With SevenNet-0 (machine-learned potential), we obtain for HgBiP (R3m) (remark: doubtful: it relaxed to a cell whose proportions differ from the given one's by over 8%) a bulk modulus K of 24 GPa.